| Compound | Symmetry | Theory | Mean electron effective mass [m_e] |
|---|---|---|---|
| Na₂CuAsSe₄ | I4̄2m, #121 | HISS | 0.47 |
| RbNaZn₂P₂ | P3̄m1, #164 | DFT-PBEsol | 0.14 |